Calculated properties

At the r2SCAN+rVV10 shifted to the HSE06 gap level, C7H13NO8 [P21] shows a refractive index n$_{b}$ at 589 nm of 1.52, a refractive index at 589 nm at 26° to the c axis of 1.59 and a RI at 589 nm (vibration direction 36° from a) of 1.63.

At the r2SCAN shifted to the HSE06 gap level, K2Ga3 [I4/mmm] shows an ordinary refractive index at 589 nm of 5.31 and a n$_{c}$(589 nm) of 4.62.

According to r2SCAN shifted to the HSE06 gap, K3AgO2 [Ibam] has a refractive index n$_{a}$ at 589 nm of 1.93, a refractive index n$_{b}$ at 589 nm of 1.94 and a n$_{c}$(589 nm) of 1.91.

At the r2SCAN+U shifted to the HSE06 gap level, Mn$_{2}$Sr$_{2}$RaSi$_{4}$O$_{14}$ [#5] shows a refractive index at 589 nm for light polarized almost perpendicular to the bc plane of 1.76, a refractive index n$_{b}$ at 589 nm of 1.77 and a refractive index at 589 nm at 5° to the c axis of 1.84.

At the r2SCAN+U shifted to the HSE06 gap level, V$_{2}$HfMgO$_{6}$ [#1] shows a refractive index at 589 nm at 25° to the c axis of 2.13, an index of refraction at 62° to the b-axis for a wavelength of 589 nm of 2.16 and a RI at 589 nm (vibration direction 26° from a) of 2.21.

According to r2SCAN+rVV10 shifted to the HSE06 gap, Ag$_{2}$CuSe$_{2}$O$_{6}$ [#12] has a RI at 589 nm (vibration direction 67° from a) of 1.97, a refractive index at 589 nm at 23° to the c axis of 2.13 and a refractive index n$_{b}$ at 589 nm of 2.20.

At the r2SCAN+rVV10 shifted to the HSE06 gap level, IrMnO$_{6}$ [#5] shows a RI at 589 nm (close to the ab-plane normal) of 3.37, a RI at 589 nm (vibration direction 10° from a) of 4.24 and a refractive index n$_{b}$ at 589 nm of 4.27.

At the r2SCAN+U+rVV10 shifted to the HSE06 gap level, Fe$_{2}$Ca$_{3}$O$_{5}$Br$_{2}$ [#139] shows an ordinary refractive index at 589 nm of 2.10 and a n$_{c}$(589 nm) of 2.06.

According to r2SCAN shifted to the HSE06 gap, PbLi$_{2}$Cs$_{3}$F$_{9}$ [#164] has an ordinary refractive index at 589 nm of 1.53 and a n$_{c}$(589 nm) of 1.54.

According to r2SCAN shifted to the HSE06 gap, Na3SbO(PO4)2 [P212121] has a refractive index n$_{a}$ at 589 nm of 1.59, a refractive index n$_{b}$ at 589 nm of 1.60 and a n$_{c}$(589 nm) of 1.61.

According to r2SCAN shifted to the HSE06 gap with spin–orbit coupling, ZrBi$_{3}$K$_{3}$S$_{8}$ [#166] has an ordinary refractive index at 589 nm of 3.58 and a n$_{c}$(589 nm) of 2.68.

According to r2SCAN+rVV10 shifted to the HSE06 gap, InPbCsBr$_{6}$ [#149] has an ordinary refractive index at 589 nm of 1.92 and a n$_{c}$(589 nm) of 1.87.

At the r2SCAN shifted to the HSE06 gap level, SnSrB$_{2}$S$_{6}$ [#148] shows an ordinary refractive index at 589 nm of 2.99 and a n$_{c}$(589 nm) of 2.27.

According to r2SCAN shifted to the HSE06 gap, Rb3PuV2O8 [P-3m1] has an ordinary refractive index at 589 nm of 2.09 and a n$_{c}$(589 nm) of 2.01.

At the r2SCAN+U shifted to the HSE06 gap level, Fe$_{3}$Mn$_{2}$Li$_{5}$O$_{10}$ [#2] shows an index of refraction at 33° to the b-axis for a wavelength of 589 nm of 2.17, a refractive index at 589 nm at 30° to the c axis of 2.22 and a RI at 589 nm (vibration direction 39° from a) of 2.31.

According to r2SCAN+rVV10 shifted to the HSE06 gap, Sc$_{2}$SrSe$_{4}$ [#62] has a refractive index n$_{a}$ at 589 nm of 2.94, a refractive index n$_{b}$ at 589 nm of 3.06 and a n$_{c}$(589 nm) of 3.03.

At the r2SCAN shifted to the HSE06 gap with spin–orbit coupling level, LaBiSe3 [Pnma] shows a refractive index n$_{a}$ at 589 nm of 4.17, a refractive index n$_{b}$ at 589 nm of 4.26 and a n$_{c}$(589 nm) of 4.76.

At the r2SCAN+rVV10 shifted to the HSE06 gap level, BiBa$_{4}$SbO [#63] shows a refractive index n$_{a}$ at 589 nm of 3.41, a refractive index n$_{b}$ at 589 nm of 3.96 and a n$_{c}$(589 nm) of 3.39.

According to r2SCAN+rVV10 shifted to the HSE06 gap, NpMgNaCl$_{6}$ [#163] has an ordinary refractive index at 589 nm of 1.73 and a n$_{c}$(589 nm) of 1.68.

At the r2SCAN+rVV10 shifted to the HSE06 gap level, MgCs$_{2}$SiS$_{4}$ [#70] shows a refractive index n$_{a}$ at 589 nm of 1.99, a refractive index n$_{b}$ at 589 nm of 1.95 and a n$_{c}$(589 nm) of 1.94.

According to r2SCAN shifted to the HSE06 gap, AgYO$_{2}$ [#166] has an ordinary refractive index at 589 nm of 2.19 and a n$_{c}$(589 nm) of 2.10.

According to r2SCAN shifted to the HSE06 gap, CrYPoO$_{6}$ [#163] has an ordinary refractive index at 589 nm of 3.70 and a n$_{c}$(589 nm) of 2.21.

At the r2SCAN+rVV10 shifted to the HSE06 gap level, CoHoCsSe$_{3}$ [#63] shows a refractive index n$_{a}$ at 589 nm of 2.65, a refractive index n$_{b}$ at 589 nm of 2.26 and a n$_{c}$(589 nm) of 2.74.

At the r2SCAN+U shifted to the HSE06 gap level, WK$_{3}$F$_{7}$ [#8] shows a RI at 589 nm (vibration direction 11° from a) of 1.48, a refractive index at 589 nm at 50° to the c axis of 1.50 and a refractive index n$_{b}$ at 589 nm of 1.50.

According to r2SCAN shifted to the HSE06 gap, ReMg$_{2}$SrN$_{4}$ [#31] has a refractive index n$_{a}$ at 589 nm of 1.91, a refractive index n$_{b}$ at 589 nm of 2.23 and a n$_{c}$(589 nm) of 2.30.

At the r2SCAN+rVV10 shifted to the HSE06 gap level, In$_{3}$PbK$_{3}$Br$_{8}$ [#166] shows an ordinary refractive index at 589 nm of 2.03 and a n$_{c}$(589 nm) of 2.02.

At the r2SCAN+rVV10 shifted to the HSE06 gap level, C4H5O3F3 [C2] shows a refractive index at 589 nm for light polarized almost perpendicular to the bc plane of 1.43, a refractive index n$_{b}$ at 589 nm of 1.51 and a refractive index at 589 nm at 9° to the c axis of 1.56.

According to r2SCAN shifted to the HSE06 gap, NaBiF6 [R-3] has an ordinary refractive index at 589 nm of 1.49 and a n$_{c}$(589 nm) of 1.50.

At the r2SCAN+rVV10 shifted to the HSE06 gap level, PaLa$_{2}$Cs$_{2}$Se$_{6}$ [#12] shows a refractive index along c* at a wavelength of 589 nm of 2.11, a refractive index n$_{b}$ at 589 nm of 2.37 and a refractive index n$_{a}$ at 589 nm of 2.38.

At the r2SCAN+rVV10 shifted to the HSE06 gap level, C$_{14}$H$_{24}$AuKN$_{2}$O$_{6}$S$_{2}$ [#2] shows a RI at 589 nm (vibration direction 37° from a) of 1.60, an index of refraction at 34° to the b-axis for a wavelength of 589 nm of 1.69 and a refractive index at 589 nm at 35° to the c axis of 1.81.

According to r2SCAN+U shifted to the HSE06 gap, Co$_{2}$Na$_{2}$B$_{12}$O$_{21}$ [#15] has a RI at 589 nm (vibration direction 4° from a) of 1.58, a refractive index n$_{b}$ at 589 nm of 1.60 and a RI at 589 nm (close to the ab-plane normal) of 1.64.

According to r2SCAN+rVV10 shifted to the HSE06 gap, SnLiRbSe2 [C2/m, No. 12] has a refractive index n$_{a}$ at 589 nm of 2.50, a refractive index n$_{b}$ at 589 nm of 2.66 and a refractive index along c* at a wavelength of 589 nm of 3.20.